Simulation summary

According to PBEsol, In5GaN4As2 [P1] has a Vickers hardness predicted by an empirical model of 6.008 GPa, a longitudinal sound speed in the polycrystalline material of 4.877 km s⁻¹, a speed of sound (shear waves, polycrystal) of 2.470 km s⁻¹ and a θD^el of 314.4 K.

According to PBEsol, ordered Al0.2In0.8P0.8Sb0.2 [P1, no. 1] has a Vickers hardness predicted by an empirical model of 4.775 GPa, a longitudinal sound speed in the polycrystalline material of 4.755 km s⁻¹, a speed of sound (shear waves, polycrystal) of 2.594 km s⁻¹ and a θD^el of 291.2 K.

At the PBEsol level, In4NSb2As [Pmm2, no. 25] shows a Vickers hardness predicted by an empirical model of 2.963 GPa, a longitudinal sound speed in the polycrystalline material of 3.671 km s⁻¹, a speed of sound (shear waves, polycrystal) of 1.803 km s⁻¹ and a θD^el of 200.4 K.

At the r2SCAN level, B4As3P [P-43m, no. 215] shows a Vickers hardness predicted by an empirical model of 21.93 GPa, a longitudinal sound speed in the polycrystalline material of 8.526 km s⁻¹, a speed of sound (shear waves, polycrystal) of 5.549 km s⁻¹ and a θD^el of 767.3 K.

According to HISS, B4AsP3 [Cm, no. 8] has a Vickers hardness predicted by an empirical model of 26.68 GPa, a longitudinal sound speed in the polycrystalline material of 10.58 km s⁻¹, a speed of sound (shear waves, polycrystal) of 6.935 km s⁻¹ and a θD^el of 990.0 K.

At the HSE06 level, ordered Sn0.25Si0.625Ge0.125 [Pm, no. 6] shows a Vickers hardness predicted by an empirical model of 7.899 GPa, a longitudinal sound speed in the polycrystalline material of 6.088 km s⁻¹, a speed of sound (shear waves, polycrystal) of 3.640 km s⁻¹ and a θD^el of 417.6 K.

At the PBEsol level, ordered Ga0.5Al0.5As0.25P0.5Sb0.25 [Cmm2, no. 35] shows a Vickers hardness predicted by an empirical model of 6.137 GPa, a longitudinal sound speed in the polycrystalline material of 5.534 km s⁻¹, a speed of sound (shear waves, polycrystal) of 3.148 km s⁻¹ and a θD^el of 367.0 K.

At the PBEsol level, ordered Al0.25In0.5Ga0.25P0.25Sb0.75 [Pm, no. 6] shows a Vickers hardness predicted by an empirical model of 3.536 GPa, a longitudinal sound speed in the polycrystalline material of 3.982 km s⁻¹, a speed of sound (shear waves, polycrystal) of 2.140 km s⁻¹ and a θD^el of 230.7 K.

At the PBEsol level, Ga4AsPSb2 [I-4] shows a Vickers hardness predicted by an empirical model of 5.826 GPa, a longitudinal sound speed in the polycrystalline material of 4.647 km s⁻¹, a speed of sound (shear waves, polycrystal) of 2.701 km s⁻¹ and a θD^el of 306.5 K.

At the PBEsol level, AlInGa4P4Sb2 [P1, no. 1] (remark: doubtful: it relaxed to a cell whose proportions differ from the given one's by over 8%) shows a Vickers hardness predicted by an empirical model of 5.978 GPa, a longitudinal sound speed in the polycrystalline material of 5.125 km s⁻¹, a speed of sound (shear waves, polycrystal) of 2.922 km s⁻¹ and a θD^el of 337.5 K.